[LDA] ordered GeTe0.5Se0.5 (space group Pmc21): calculated energy gap = 0.53 eV
[GW (G0W0 from PBE)] Li2CaGeO4 (space group I-42m): calculated energy gap = 6.70 eV